Simulation summary

[r2SCAN meta-GGA] tungstenite (tungsten disulfide) (P63/mmc), N_S center, 2H polytype, at the measured lattice, charge -1, C3v symmetry, local vibrational mode: the 2nd highest of 3, 2-fold degenerate: fraction of the mode's kinetic energy localized on the defect's N atom = 0.96
[rev-vdW-DF2//r²SCAN+rVV10] O adsorbed on clean InP(110), coverage 2.0 nm⁻², reaction 1/2 O2(g) → O(surface), 1.47 nm² surface cell (remark: r2SCAN+rVV10 missed its lab check on metals; a rebuilt layer, which a real surface needn't reach): coverage-averaged reaction energy, 0 → this coverage = -2.79 eV, mean energy of reaction for raising the coverage from 0.7 per nm² to this value = -3.29 eV
[r²SCAN+rVV10] wurtzite AlN with 25% Sr and 25% Zr on the cation sublattice, 0 GPa, one Al24Sr12Zr12N48 quasirandom supercell, spatially uniform +P to −P switching through P6_3/mmc (remark: this method missed its lab check; real films switch at far lower fields): intrinsic coercive field from max. dE/dP along the path, forward switching = 31.6 MV/cm, Ec,int from the path's maximum slope, backward direction = 21.0 MV/cm
[rev-vdW-DF2] SiHCl2 adsorbed on Si-terminated CoSi2(111) precovered with 0.7 iPr-dad per nm², 1.49 nm² cell, iPr-dad: 1,4-diisopropyl-1,4-diazabutadiene: sum of net atomic Bader charges over the adsorbate = -0.21 e, Δφ on adsorption = 0.43 eV, highest adsorbate normal-mode frequency (harmonic approximation) = 2093 cm⁻¹
[PBE0-D3(BJ) on r²SCAN+rVV10 geometries] amorphous-phase LaAlO3, reaction La-O + HBr → La-Br + H-O of one molecule with one La-O bond, lowest identified by screening such bonds (remark: the same calculation in r2SCAN+rVV10 missed its lab check on reaction energies; a learned potential made the glass; the search is unsure in glasses with a metal; the attacked bond doesn't fully break): reaction energy relative to the gas-phase molecule and the pristine glass (negative = exothermic) = -1.62 eV
[binary-encounter-Bethe (BEB) theory on G0W0 levels//ωB97X-D3(BJ)] gaseous TaCl2(NH2), name: amidodichlorotantalum (remark: not checked against measurements; a ground state's spin is unsure; spin-contaminated): Maxwellian electron-impact ionization rate coefficient at Te = 2 eV = 9.8e-16 m³/s, Maxwellian electron-impact ionization rate coefficient at Te = 3 eV = 5.5e-15 m³/s, Maxwellian electron-impact ionization rate coefficient at Te = 5 eV = 2.8e-14 m³/s, Maxwellian electron-impact ionization rate coefficient at Te = 10 eV = 1.2e-13 m³/s
[r²SCAN+rVV10//rev-vdW-DF2] NH2 adsorbed on the NH-precovered (6.4 nm⁻²), Al/Ni-terminated NiAl(110) surface, surface cell area 0.94 nm² (remark: the same calculation in rev-vdW-DF2 missed its lab check on clean surfaces): formation energy (reference species: NH3(g), H2(g)) = -0.59 eV, weakening of adsorption relative to the clean surface (positive if weaker) = -0.13 eV
[r²SCAN+rVV10] 3-atom Bi cluster on the bare TiC(100) surface, lowest-energy isomer identified, without surface reaction (remark: this method missed its lab check): cluster binding energy per atom vs. separated adatoms on the surface (positive = bound) = 0.54 eV, ΔE for detaching one adatom to infinite separation on the surface = 0.53 eV, per-atom atomization energy of the supported cluster, to free atoms and the bare surface = 2.80 eV
[RPBE] Bi adatom at a close-packed Au(100) step (remark: the same calculation in r2SCAN+rVV10 missed its lab check on metal adatoms): E_ads(step foot) relative to the gas-phase atom (negative = exothermic) = -2.733 eV
[r²SCAN+rVV10//rev-vdW-DF2] reaction Si2H6* → 2 SiH3* on Co/Si-terminated CoSi(100) precovered with 13.7 Si per nm², surface cell area 1.17 nm² (remark: not checked against measurements; the slab's lower magnetic state isn't used): ΔE of reaction with adsorbates at infinite separation = -1.31 eV
[r²SCAN on r²SCAN+rVV10 geometries] amorphous Ta2O5 surface with OH at an areal density of 4.7 nm⁻², surface O atom (bonded to H and Ta, and to Hf of the adsorbate; level with the adsorbate-free surface's top heavy atom) beside the adsorbed product of the step O-H* + O-Hf(NMe2)3* → (O)2Hf(NMe2)2* + HNMe2 (earlier: Hf(NMe2)4 binds at O-H and loses NMe2 as HNMe2), surface coverage 0.79 nm⁻² (remark: one small patch, and a learned potential made the glass; the surface is metastable, as it has a lower form; the product may have lower forms): ground-state QTAIM charge of O = -1.31 e, final-state partial charge on O from Bader analysis, including the charge of the core hole = -0.80 e
[r2SCAN meta-GGA] copper (Fm-3m), Co_Cu–P_Cu defect pair, 108-site supercell, pair separation 4.38 Å, lattice-site separation 4.37 Å, 2 common host neighbors (remark: this method missed its lab check on indium's pairs in Cu and Ag; a lower filling of the d orbitals may be missing): pair binding energy (positive when binding is favorable) = 0.009 eV
[r2SCAN meta-GGA] tungsten disilicide (I4/mmm), migration of the H interstitial, at the highest-energy saddle point for 3D diffusion, H coordinated by 2 Si: vibrational quantum of H for the lower of two modes orthogonal to the reaction coordinate (rigid host) = 73 meV, upper local-mode energy ħω_⊥ of hydrogen transverse to the path (frozen host) = 283 meV
[LAK on r²SCAN geometries] I-substituted β-Ga2O3 (C2/m, I on O sites, I/(I+O) = 5.56 at.%, 3.2×10²¹ cm⁻³), neutral dopant array, 3 Ga nearest neighbours (1 tetrahedral), unrelaxed cell (undoped r2SCAN lattice), SOC off (remark: not checked against measurements; the valence band edge is ill-defined): calculated mean energy of the lowest impurity band in the gap above the valence band edge = 0.19 eV, calculated low-energy edge of the first impurity band in the forbidden gap, referenced to the valence band edge = -0.36 eV, calculated top of the lowest impurity band in the band gap, measured from the valence band maximum = 0.61 eV, occupation of the lowest impurity band in the band gap = 100 %, I site-projected fraction of the lowest impurity band in the gap = 33 %, localization on the atoms neighbouring I of the lowest in-gap impurity band = 6 %
[r²SCAN+rVV10] adsorbed CO on the clean (001) face of tetragonal W2N (isostructural with β-Mo2N), coverage 0.68 × 10¹⁴ cm⁻², molecular state (remark: the surface is metastable, as it has a lower form): shortest C-W bond length between adsorbate and surface = 2.01 Å, largest change in C-O bond length on adsorption = 0.029 Å
[r²SCAN+rVV10] α-MoO3 (010), clean surface, ligand transfer O* + POCl3 → O-POCl2* + Cl*, which hands Cl to a top Mo atom (originally bonded to 6 O), 1.29 nm² surface cell (remark: not checked against measurements; the slab may be too thin): pre-reaction adsorption energy, negative for a bound state = -0.52 eV, ΔE from the separated reactants to the product = 0.18 eV
[PBEsol on HSE06 geometries] SiO2/Si0.75Ge0.25(110) system with the in-plane lattice parameter fixed to that of Si, O vacancy (charge 0; 3.4 Å into the amorphous SiO2 from the interface; nearest its centre are Si at 1.2 Å, Si at 1.2 Å and O at 2.3 Å) in a stack (remark: atoms' shifts narrowly missed their lab check; one small model of the interface): defect-induced Si 2p core-level binding energy shift (initial-state approximation, mean of 2 atoms at 1.2 Å from the defect centre) = -0.11 eV, defect-induced initial-state O 1s binding-energy shift for one atom 2.3 Å from the defect center (lower-valued of 2 site types at that distance) = 0.02 eV, change in O 1s binding energy on introducing the defect (initial-state model, 2-atom average for the higher-valued of 2 kinds of site 2.3 Å from the defect centre) = 0.11 eV, defect-induced initial-state O 1s binding-energy shift averaged over 2 atoms 2.4 Å from the defect center (lower-valued of 2 site types at that distance) = 0.03 eV, initial-state O 1s BE shift due to the defect for the atom with the higher of 2 distinct values 2.4 Å from its center = 0.08 eV, defect-induced Si 2p core-level binding energy shift (initial-state approximation, mean of 2 atoms at 3.4 Å from the defect centre) = -0.04 eV
[RPBE//rev-vdW-DF2] HCOOH* → HCOO* + H* on acac-precovered Mo(110) (2.3 acac/nm²), 1.75 nm² cell, acac: acetylacetonate (remark: the layer has a lower arrangement that the search missed; the reactant is unbound in this method, so this means little): activation energy from the adsorbed reactant = 0.47 eV
[optB86b-vdW on r²SCAN geometries] PtAl2 (Fm-3m), Zn on Pt's site (remark: not checked against measurements): defect formation energy of dissolved Zn, chemical potentials fixed by bulk Zn and bulk Pt = 2.42 eV
[GGA-PBEsol] hydroxylated α-Al2O3(0001), with 15.3 bridging OH per nm², band of the rock of CH3 bonded to N (mixed with the bend of OH bonded to two Al; the 2nd highest in wavenumber of 3 such; 2 modes per cell) at the reacting site before the step O-H* + O-SiMe2(NMe2)* → (O)2SiMe2* + HNMe2 (earlier: SiMe2(NMe2)2 binds at O-H and loses NMe2 as HNMe2), 1.4 nm² cell (remark: not checked against measurements; rough, from few k-points): in-plane IR intensity per cell (x + y) = 40 km/mol
[r2SCAN meta-GGA] amorphous indium gallium zinc oxide with an atomic ratio of In:Ga:Zn = 1:3:6, Zn atom (with a share of the trapped electrons; neighbours O at 1.92, 2.01 and 2.16 Å; nearest metal Zn at 2.43 Å; 1.52 Å from the defect) at an O vacancy (charge 0; the missing O was bonded to 1 Ga and 3 Zn; nearest metals Zn at 1.5 Å, Ga at 2.2 Å, Zn at 2.4 Å, Zn at 2.6 Å and Ga at 3.1 Å) (remark: not checked against measurements; a learned potential made the glass; it may ionize in a larger cell; with the core hole its sign may differ): initial-state Zn 1s binding energy relative to the average for zinc in the defect-free film = 0.68 eV, change in the atom's initial-state Zn 1s binding energy on introducing the defect = 0.64 eV
[r²SCAN+rVV10] uncovered (111) face of aluminum, F atom (bonded to C; F-C 1.38 Å; one of 4 alike) of intact adsorbed hexafluorobutadiene, surface coverage 0.91 nm⁻² (remark: at best metastable, as a reacted form is lower): height relative to the topmost heavy atom of the surface before adsorption = 2.9 Å
[DD-r²SCAN] zinc-blende GaP (F-43m), Ga on P's site, net spin 1 μB at charge -1 and 0 μB at charge -2 (remark: from an extrapolated curve; such barriers missed their lab check, and real ones can be far lower): classical hole capture barrier at charge -2 from the configuration coordinate diagram = 1.52 eV
[PW6B95-D3(BJ)//ωB97X-D3(BJ)] reactant complex of the gas-phase abstraction SiH(N(CH3)2)3 + Cl → Si(N(CH3)2)3 + HCl, multiplicity: doublet (remark: not checked against measurements): enthalpy change from the free reactants at 298 K = -96.6 kJ/mol